DFT results

With LDA on r²SCAN+rVV10 geometries, we obtain for a free-standing (-111) film of 6 cation layers cut from monoclinic (P21/c) HfO2 (2×1 cell, bare, doped with 2 Al for Hf and 1 O vacancy per 87 Å² cell, dopants in the outermost cation layer) (remark: not checked against measurements) a solution energy relative to corundum and monoclinic HfO2 of 0.768 eV per Al and a Δ(E_vac,near − E_vac,far) on doping (faces near to and far from the dopants) of -0.42 eV. With r²SCAN on r²SCAN+rVV10 geometries, we obtain for a free-standing (101) slab of tetragonal (P42/nmc) ZrO2 with 6 cation layers (indexed on a 3.6 × 3.6 × 5.2 Å cell, bare, doped with 2 Al for Zr and 1 O vacancy per 45 Å² cell, dopants in the outermost cation layer) (remark: not checked against measurements) a solution energy relative to corundum and monoclinic ZrO2 of 0.558 eV per Al and a Δ(E_vac,near − E_vac,far) on doping (faces near to and far from the dopants) of 0.08 eV.